First-principles data

amorphous In-Ga-Zn oxide (In:Ga:Zn = 2:2:1), O atom (bonded to 2 In and 1 Ga; 3.69 Å from the defect) at interstitial H (charge -1; as a hydroxyl; nearest metals Ga at 2.4 Å, Zn at 2.6 Å, Zn at 2.6 Å, In at 2.8 Å and Ga at 2.9 Å); LAK on r²SCAN geometries (remark: such values missed their lab check; a learned potential made the glass; it may ionize in a larger cell; metals trap two of the electrons, and in HSE06 such forms are almost never as stable as charge +1); ¹⁷O C_Q -3.20 MHz
SiO2(101) (α-cristobalite, single SiOH: 4.9 nm⁻²), C atom (in C2H6Al; bonded to 3 H and Al; one of 2 alike) of the adsorbed product of the step O-SiMe3* + AlMe3 → O-AlMe2* + SiMe4 (earlier: SiMe3(NMe2) binds at O-H and loses NMe2 as HNMe2), coverage 0.61 per nm²; HSE06 ΔSCF on r²SCAN+rVV10 geometries (remark: its lab check passed, but had no case like this; the product may have lower forms); C 1s core-electron binding energy (CEBE) from the adsorbate-free substrate's vacuum level on a scale anchored to one measured line 289.12 eV